[r2SCAN+rVV10] CuIr2Zr2 in C2/c (remark: doubtful: it includes the strain energy of another functional's geometry): formation energy = -0.64 eV per atom
[PET-MAD-S 1.6 (machine-learned potential)] Ag2Cs4PAs in Amm2: formation energy = -0.45 eV per atom
[mBEEF] CuSbTe2 in Amm2: formation energy = 0.02 eV per atom
[PBEsol] WInLaO6 in P312: formation energy = -2.45 eV per atom
[r2SCAN] Sn4AuCuZrHf in Pmm2: formation energy = -0.28 eV per atom
[r2SCAN-L] Cu2Zn2SSe3 in Cmmm (remark: doubtful: it includes the strain energy of another functional's geometry): formation energy = -0.30 eV per atom
[rev-vdW-DF2] HgZrSc4 in P4/mmm (remark: doubtful: it includes the strain energy of another functional's geometry): formation energy = -0.13 eV per atom
[AM05] TaLaSr2O6 in R-3: formation energy = -3.05 eV per atom
[MACE-MPA-0 (machine-learned potential)] RuCoP2 in P21/m: formation energy = -0.54 eV per atom
[vdW-DF-cx] PtVTiS6 in Cm (remark: doubtful: it includes the strain energy of another functional's geometry): formation energy = -0.99 eV per atom
[LDA] Tl3KI4 in Cmmm: formation energy = -1.04 eV per atom
[TM] Sr3Ga3Ge2TaO14 in P321 (remark: doubtful: it includes the strain energy of another functional's geometry): formation energy = -2.45 eV per atom
[r2SCAN-L] Y2SrS3 in P-3m1, P3m1-ordered, unlike-pair fraction 17% (remark: doubtful: it includes the strain energy of another functional's geometry): formation energy = -2.23 eV per atom
[rev-vdW-DF2] mercurous fluoride (HgF) in P63mc: formation energy = -0.95 eV per atom; vs measured: HgF (I4/mmm): formation enthalpy -246.2 kJ/mol (298 K)
[MACE-MPA-0+D3(BJ) (machine-learned potential)] GeH3BCl5NSi in P21/m: formation energy = -0.87 eV per atom
[HSE06] Mg6Ba5 in P-6m2: formation energy = -0.05 eV per atom
[HSE06] TiBaP2 in R-3m: formation energy = -1.06 eV per atom
[r2SCAN] CoGdGe3 in Pmn21: formation energy = -0.44 eV per atom
[LDA] SrBa2Ag3AsSb2 in Amm2 (remark: doubtful: it includes the strain energy of another functional's geometry): formation energy = -0.69 eV per atom
[GAM] NiFeAg2Co6 in Amm2 (remark: doubtful: it includes the strain energy of another functional's geometry): formation energy = 0.23 eV per atom
[LDA] Sb3AsP12 in R3m (remark: doubtful: it includes the strain energy of another functional's geometry): formation energy = 0.18 eV per atom
[r2SCAN] Co5Pd2 in C2/m (remark: doubtful: it includes the strain energy of another functional's geometry): formation energy = 0.05 eV per atom
[PET-OMat-S (machine-learned potential)] CsMg3ZnNAs2 in Pmm2: formation energy = -0.39 eV per atom
[BEEF-vdW] Ni5Ba6O15 in R32: formation energy = -1.83 eV per atom
[r2SCAN+SOC] CuNaI6 in P-1: formation energy = -0.56 eV per atom
[AM05] Ru6Al5Sn in Cmmm (remark: doubtful: it includes the strain energy of another functional's geometry): formation energy = -0.51 eV per atom
[r2SCAN] Pt7Co in Fm-3m: formation energy = -0.08 eV per atom
[PBEsol] CuW5 in P4/mmm: formation energy = 0.20 eV per atom
[r2SCAN] AlCr in Fd-3m: formation energy = -0.17 eV per atom
[LAK] TiMoSiC3 in P3m1: formation energy = 0.08 eV per atom
[revTPSS] NiSrSeO6 in P312 (remark: doubtful: it includes the strain energy of another functional's geometry): formation energy = -1.28 eV per atom
[PBEsol] Al2NbTa2W3 in Pm: formation energy = -0.12 eV per atom